DFT results

According to r²SCAN+U, MnZrO4 (P2/c) has an elastic stiffness C44 of 66.3 GPa, an elastic stiffness C55 of 119 GPa, an elastic stiffness C66 of 113 GPa, an elastic stiffness C15 of -9.8 GPa, an elastic stiffness C25 of -63.4 GPa and an elastic stiffness C35 of -22.9 GPa.